| Compound | Symmetry | Theory | Remark | Highest Γ-point phonon frequency [1/cm] |
|---|---|---|---|---|
| Hf4Zr | I4/m | HSE | without LO-TO splitting | 150 |
| MgCdZn2O4 | R3m, #160 | GGA-PBEsol | without LO-TO splitting | 604 |
| Ag2Ga2S3Te | C2, #5 | HSE | without LO-TO splitting | 346 |
| SrAg2Se2 | P-3m1, #164 | r²SCAN | without LO-TO splitting | 165 |